Computed values

GaRh5Y6 in Immm, no. 71 was studied in GGA-PBEsol, where its atomic volume equals 19.8 A^3/atom.
the (100) Nb3B4 surface in Immm, no. 71 (7.8 Å thick film) was studied in r²SCAN, where its work function Φ equals 3.98 eV. As measured, Nb3B4 (Immm) has a work function of 3.88 eV (extrapolated to 0 K from linear high-temperature dependence).
Pd substituting for Ru in RuRh4Al5 in P4/mmm (1 in 4) was studied in HSE03, where its near-Fermi-level density of states (DOS, window half-width ≈ 0.4 eV) equals 0.154 states/eV per atom.
O substituting for S (site 4 of 4) in K4PdP2S8 in P-1 (1 in 16) was studied in r²SCAN, where its energy of substitution equals -1.71 eV.
Within rVV10, a 2D sheet of MoWSSe3 in P2/m, no. 10 (thickness 1 layer) is found to have a cleavage energy of 0.46 J m-2.
Within HISS+SOC, the (11-20) ordered Ba0.5Ca0.5As surface in P-6m2, no. 187 (11.8 Å thick film) (remark: doubtful: it includes the strain energy of another functional's geometry) is found to have a surface energy σ of 0.81 J m-2.
A neutral vacancy on the zinc sublattice (VZn) (site 2 of 2) in Zn2Hg2SeTe3 in P3m1, no. 156 (32 atoms per supercell, pure elements as reference) was studied in N12 (remark: doubtful: it includes the strain energy of another functional's geometry), where its formation energy E_f equals 2.11 eV.
Within HSE, GaCrV2O6 in R3, no. 146 (remark: doubtful) is found to have a calculated maximum gap around the Fermi energy of 2.547 eV.